Cd2Nb2O7 [Fd-3m] by r²SCAN → average volume of cadmium atoms by Bader partitioning 15.2 Å^3, average volume of niobium atoms by Bader partitioning 8.7 Å^3, average volume of oxygen atoms by Bader partitioning 13.2 Å^3
KBe2(BO3)F2 [R32] by r²SCAN → average volume of potassium atoms by Bader partitioning 20.1 Å^3, average volume of beryllium atoms by Bader partitioning 1.3 Å^3, average volume of boron atoms by Bader partitioning 1.7 Å^3, average volume of oxygen atoms by Bader partitioning 15.2 Å^3, average volume of fluorine atoms by Bader partitioning 17.2 Å^3